First-principles data

the reaction CCCCC* → CCC* + C2* on Mo(110); harmonic transition-state theory on optB88-vdW//rev-vdW-DF2 (remark: the same calculation in rev-vdW-DF2 missed its lab check on barriers); log10 of the forward rate constant in s⁻¹ (200 °C): 7.8; log10 of the forward rate constant in s⁻¹ (300 °C): 8.8; log10 of the forward rate constant in s⁻¹ (400 °C): 9.5; log10 of the backward rate constant in s⁻¹ (300 °C, per site at unit coverages): 0.3
the reaction Ta(CH3)2* → Ta(CH2)(CH3)* + H* on Al-terminated Al3Ta(110); harmonic transition-state theory on r²SCAN+rVV10//rev-vdW-DF2 (remark: the same calculation in rev-vdW-DF2 missed its lab check on barriers; the barrier may be too low, as DFT didn't follow the whole path); log10 of the forward rate constant in s⁻¹ (200 °C): 7.1; log10 of the forward rate constant in s⁻¹ (300 °C): 8.0; log10 of the forward rate constant in s⁻¹ (400 °C): 8.6; log10 of the backward rate constant in s⁻¹ (300 °C, per site at unit coverages): 10.2
bond scission of adsorbed N2H4 that gives NH2NH* and H* on rhodium (211); harmonic transition-state theory on r²SCAN+rVV10//rev-vdW-DF2 (remark: the same calculation in rev-vdW-DF2 missed its lab check on barriers; the slab's lower magnetic state isn't used); log10 of the forward rate constant in s⁻¹ (200 °C): 7.1; log10 of the forward rate constant in s⁻¹ (300 °C): 8.1; log10 of the forward rate constant in s⁻¹ (400 °C): 8.9; log10 of the backward rate constant in s⁻¹ (300 °C, per site at unit coverages): 3.4; log10 of the reaction probability per collision from the gas (300 °C): 0.0
cyclo[C(C(C)(CH3))CHCHC(CH2)CHCH]* + O* → cyclo[C(C(C)(CH3))CHCC(CH2)CHCH]* + OH* on Ru(0001); harmonic transition-state theory on optB88-vdW//rev-vdW-DF2 (remark: the same calculation in rev-vdW-DF2 missed its lab check on barriers); log10 of the forward rate constant in s⁻¹ (200 °C, per site at unit coverages): -5.4; log10 of the forward rate constant in s⁻¹ (300 °C, per site at unit coverages): -2.1; log10 of the forward rate constant in s⁻¹ (400 °C, per site at unit coverages): 0.2; log10 of the backward rate constant in s⁻¹ (300 °C, per site at unit coverages): 6.7
decomposition of adsorbed CHNH to adsorbed CNH and adsorbed H on the silicon-terminated (10-11) face of hexagonal MoSi2; harmonic transition-state theory on optB88-vdW//rev-vdW-DF2 (remark: the same calculation in rev-vdW-DF2 missed its lab check on barriers); log10 of the forward rate constant in s⁻¹ (200 °C): -1.4; log10 of the forward rate constant in s⁻¹ (300 °C): 1.2; log10 of the forward rate constant in s⁻¹ (400 °C): 3.1; log10 of the backward rate constant in s⁻¹ (300 °C, per site at unit coverages): 4.1
*NiCl2 + *SiCl3 → *NiCl + *SiCl4 on Si-terminated NiSi2(111); harmonic transition-state theory on RPBE//rev-vdW-DF2 (remark: a lower minimum lies just before the saddle; only an estimate, as no saddle converged; further bonds break past the saddle); log10 of the forward rate constant in s⁻¹ (200 °C, per site at unit coverages): 2.7; log10 of the forward rate constant in s⁻¹ (300 °C, per site at unit coverages): 4.2; log10 of the forward rate constant in s⁻¹ (400 °C, per site at unit coverages): 5.3
*NbF5 + *SiCl3 → *NbF4 + *SiCl3F on Si-terminated NbSi2(10-12); harmonic transition-state theory on RPBE//rev-vdW-DF2 (remark: further bonds break past the saddle); log10 of the forward rate constant in s⁻¹ (200 °C, per site at unit coverages): 10.6; log10 of the forward rate constant in s⁻¹ (300 °C, per site at unit coverages): 11.0; log10 of the forward rate constant in s⁻¹ (400 °C, per site at unit coverages): 11.4; log10 of the backward rate constant in s⁻¹ (300 °C, per site at unit coverages): 0.5
scission of TiHI3* into TiI3* and H* on γ-TiAl(110) terminated by Al; harmonic transition-state theory on optB88-vdW//rev-vdW-DF2 (remark: the same calculation in rev-vdW-DF2 missed its lab check on barriers); log10 of the forward rate constant in s⁻¹ (200 °C): 9.7; log10 of the forward rate constant in s⁻¹ (300 °C): 10.2; log10 of the forward rate constant in s⁻¹ (400 °C): 10.6; log10 of the backward rate constant in s⁻¹ (300 °C, per site at unit coverages): 9.3
surface step SiF(ads) → F(ads) + Si(ads) on Mo5Si3(110) with Si termination; harmonic transition-state theory on RPBE//rev-vdW-DF2 (remark: the saddle has no imaginary mode on a rigid slab); log10 of the forward rate constant in s⁻¹ (200 °C): -1.0; log10 of the forward rate constant in s⁻¹ (300 °C): 1.4; log10 of the forward rate constant in s⁻¹ (400 °C): 3.0; log10 of the backward rate constant in s⁻¹ (300 °C, per site at unit coverages): 5.4
Ni(tmeda)Cl2* + AlH3* → Ni(tmeda)Cl* + AlH3Cl* on the Al/Ni-terminated NiAl(110) surface, tmeda: tetramethylethylenediamine; harmonic transition-state theory on RPBE//rev-vdW-DF2 (remark: the saddle has no imaginary mode on a rigid slab; further bonds break past the saddle); log10 of the forward rate constant in s⁻¹ (200 °C, per site at unit coverages): 10.6; log10 of the forward rate constant in s⁻¹ (300 °C, per site at unit coverages): 11.0; log10 of the forward rate constant in s⁻¹ (400 °C, per site at unit coverages): 11.3; log10 of the backward rate constant in s⁻¹ (300 °C, per site at unit coverages): -0.4
the reaction cyclo[CCHCH(O)CHCHCH]* → cyclo[CCCH(O)CHCHCH]* + H* on Ir(211); harmonic transition-state theory on rev-vdW-DF2 (remark: this method missed its lab check on barriers); log10 of the forward rate constant in s⁻¹ (200 °C): 9.7; log10 of the forward rate constant in s⁻¹ (300 °C): 10.3; log10 of the forward rate constant in s⁻¹ (400 °C): 10.8; log10 of the backward rate constant in s⁻¹ (300 °C, per site at unit coverages): 5.5
SiClF* dissociation to SiF* and Cl* on NiSi(010) with mixed Ni/Si termination (indexed with b < a < c); harmonic transition-state theory on rev-vdW-DF2 (remark: this method missed its lab check on barriers; the surface itself rearranges); log10 of the forward rate constant in s⁻¹ (200 °C): 8.3; log10 of the forward rate constant in s⁻¹ (300 °C): 9.1; log10 of the forward rate constant in s⁻¹ (400 °C): 9.6; log10 of the backward rate constant in s⁻¹ (300 °C, per site at unit coverages): 5.9
the reaction Mo(NH3)Br4* → MoBr4* + NH3* on Mo/N-terminated β-Mo2N(001); harmonic transition-state theory on rev-vdW-DF2 (remark: this method missed its lab check on barriers; no saddle was found on the path); log10 of the forward rate constant in s⁻¹ (200 °C): 4.5; log10 of the forward rate constant in s⁻¹ (300 °C): 6.8; log10 of the forward rate constant in s⁻¹ (400 °C): 8.4
reaction Al(CH3CH(CH2)CH3)(Me-amd)* → Al(Me-amd)* + CH3CH(CH2)CH3* on Al-terminated θ-CuAl2(001), Me-amd: N,N'-dimethylacetamidinate; harmonic transition-state theory on optB88-vdW//rev-vdW-DF2 (remark: the same calculation in rev-vdW-DF2 missed its lab check on barriers); log10 of the forward rate constant in s⁻¹ (200 °C): 4.4; log10 of the forward rate constant in s⁻¹ (300 °C): 5.8; log10 of the forward rate constant in s⁻¹ (400 °C): 6.7; log10 of the backward rate constant in s⁻¹ (300 °C, per site at unit coverages): 7.7
SiBr3N(CH3)2* → SiBr2N(CH3)2* + Br* on the Si-terminated tetragonal WSi2(112) surface; harmonic transition-state theory on rev-vdW-DF2 (remark: this method missed its lab check on barriers); log10 of the forward rate constant in s⁻¹ (200 °C): 7.3; log10 of the forward rate constant in s⁻¹ (300 °C): 8.3; log10 of the forward rate constant in s⁻¹ (400 °C): 9.0; log10 of the backward rate constant in s⁻¹ (300 °C, per site at unit coverages): -6.2; log10 of the reaction probability per collision from the gas (300 °C): -2.1
the reaction SiH3Cl* → SiH2Cl* + H* on Si-terminated TiSi(210) (axes b < c < a); harmonic transition-state theory on optB88-vdW//rev-vdW-DF2 (remark: the same calculation in rev-vdW-DF2 missed its lab check on barriers); log10 of the forward rate constant in s⁻¹ (200 °C): 12.4; log10 of the forward rate constant in s⁻¹ (300 °C): 12.6; log10 of the forward rate constant in s⁻¹ (400 °C): 12.8; log10 of the backward rate constant in s⁻¹ (300 °C, per site at unit coverages): 12.0; log10 of the reaction probability per collision from the gas (300 °C): 0.0
SiH_ads → H_ads + Si_ads on the (111) surface of nickel; harmonic transition-state theory on rev-vdW-DF2 (remark: this method missed its lab check on barriers; the saddle is mainly another motion than the bond's breaking); log10 of the forward rate constant in s⁻¹ (200 °C): 7.3; log10 of the forward rate constant in s⁻¹ (300 °C): 8.3; log10 of the forward rate constant in s⁻¹ (400 °C): 9.0; log10 of the backward rate constant in s⁻¹ (300 °C, per site at unit coverages): 6.7
the reaction AlH(MeCp)* → Al(MeCp)* + H* on Al/Sc-terminated Al3Sc(111); harmonic transition-state theory on RPBE//rev-vdW-DF2; log10 of the forward rate constant in s⁻¹ (200 °C): 11.2; log10 of the forward rate constant in s⁻¹ (300 °C): 11.6; log10 of the forward rate constant in s⁻¹ (400 °C): 11.8; log10 of the backward rate constant in s⁻¹ (300 °C, per site at unit coverages): 8.9
elementary step Ir(C2H4)2* → Ir(C2H4)* + C2H4* on Si-terminated IrSi(011) (b < a < c setting); harmonic transition-state theory on RPBE//rev-vdW-DF2 (remark: only an estimate, as no saddle converged); log10 of the forward rate constant in s⁻¹ (200 °C): 5.2; log10 of the forward rate constant in s⁻¹ (300 °C): 7.0; log10 of the forward rate constant in s⁻¹ (400 °C): 8.2; log10 of the backward rate constant in s⁻¹ (300 °C, per site at unit coverages): 10.0
the reaction CCHCCHC* → CCHC* + CHC* on Co(0001); harmonic transition-state theory on rev-vdW-DF2 (remark: this method missed its lab check on barriers; the barrier may be too low, as DFT didn't follow the whole path); log10 of the forward rate constant in s⁻¹ (200 °C): 1.0; log10 of the forward rate constant in s⁻¹ (300 °C): 3.2; log10 of the forward rate constant in s⁻¹ (400 °C): 4.7; log10 of the backward rate constant in s⁻¹ (300 °C, per site at unit coverages): 5.1
*Co(CO)3(NO) → *Co(CO)3 + *NO on the Si-terminated (111) facet of CoSi2; harmonic transition-state theory on optB88-vdW//rev-vdW-DF2 (remark: the same calculation in rev-vdW-DF2 missed its lab check on barriers; the path may rise further; only an estimate, as no saddle converged); log10 of the forward rate constant in s⁻¹ (200 °C): 7.1; log10 of the forward rate constant in s⁻¹ (300 °C): 7.9; log10 of the forward rate constant in s⁻¹ (400 °C): 8.5; log10 of the backward rate constant in s⁻¹ (300 °C, per site at unit coverages): -1.7; log10 of the reaction probability per collision from the gas (300 °C): -4.7